Computed values

Crystal, Symmetry, System, Method, Plasma energy of the free electrons [eV]
Sr3PdGa5, P-62m, "wavelength: 633, thickness: 10", "PBEsol, from the optical spectrum", 4.66
Li2CaC6P, "P3m1, No. 156", "wavelength: 633, thickness: 10", "PBE, from the optical spectrum", 3.92
SrSb3, "Pm-3m, No. 221", "wavelength: 532, thickness: 10", "PBEsol, from the optical spectrum", 7.07
ScZrP, "Pnma, No. 62", "wavelength: 633, thickness: 10", "PBEsol, from the optical spectrum", 1.92